At the r2SCAN meta-GGA level, Cs2K2TeO5 (P42/mnm) shows a mean Bader basin volume (Cs) of 34.5 Å³, a mean Bader basin volume (K) of 18.3 Å³, a mean Bader basin volume (Te) of 11.4 Å³ and a mean Bader basin volume (O) of 17.1 Å³.